Computed values

hybrid DFT (HSE06) predicts that rhombohedral Ag₆TeO₈ (#148) has a DOS within ~0.4 eV of E_F of 0.316 states/eV per atom.
HSEsol predicts that tetragonal Ru₂SrSiP(100) (#107) (4.1 Å thick) has a computed E_gap of 0.0 eV.
DFT (r2SCAN) predicts that CaRuPtSi2 (I-4m2) has a DOS within ~0.4 eV of E_F of 0.319 states/eV per atom.
MACE-MPA-0 (machine-learned potential) predicts that the (001) surface of NbCuTe2 (P21/m) (6.9 Å film) has an E_surf of 0.4 J/m2.
DFT (r2SCAN) predicts that S substituting for Se (3-fold site) in Pt4CuSe8 (R-3m) (1 in 16) (remark: doubtful: the k-mesh, or the interpolation on it, may be too coarse) has a DOS within ~0.4 eV of E_F of 0.252 states/eV per atom.
HSE12 predicts that a sheet of PtSSe (C2/m) (3 layers) has a valence band maximum below the vacuum level of 5.9 eV.
MS1 gives a neutral Pt-on-Te antisite defect (site 3 of 4) in monoclinic Pt₄SSe₃Te₄ (#6) (pure-element reservoirs, 24-atom supercell) (remark: doubtful: it includes the strain energy of another functional's geometry) a formation energy of 1.5 eV.
DFT (PBEsol) gives SrHg2InSb (C2/m) a DOS within ~0.4 eV of E_F of 0.297 states/eV per atom.